| formula | symmetry | system | functional | remark | result |
|---|---|---|---|---|---|
| a-GaZnO (Ga:Zn = 5:1) | - | O atom (neighbours Ga at 1.90 Å (which has 4 O), Ga at 1.94 Å (4 O), Zn at 2.00 Å (4 O), Zn at 2.22 Å (4 O); 2.38 Å from the defect) at an O vacancy with one H 2.4 Å away (charge -1; as H on metal; the missing O was bonded to 3 Ga; the metals nearest to the vacant site are Ga at 1.5 Å, Ga at 1.7 Å, Ga at 2.1 Å, Ga at 3.1 Å and Zn at 3.4 Å) | LAK on r2SCAN geometries | such values missed their lab check; a learned potential made the glass; metals trap two of the electrons | quadrupole coupling C_Q of ¹⁷O 3.49 MHz; field-gradient asymmetry η 0.52 |
| beta-Ga2O3 | C2/m | F on O's site next to Zn on Ga's site, charge +1, spin 1/2, on the Ga site with 4 O at a mean 1.84 Å and the O site with 3 Ga at a mean 1.91 Å, about C1 symmetry, nucleus: Ga with 6 O at 1.92 to 2.07 Å, 2.03 Å from the atom with the most spin | r2SCAN on HSE06 geometries | the sign means little, as η is near 1 | quadrupole coupling eQVzz/h of ⁶⁹Ga 10.1 MHz |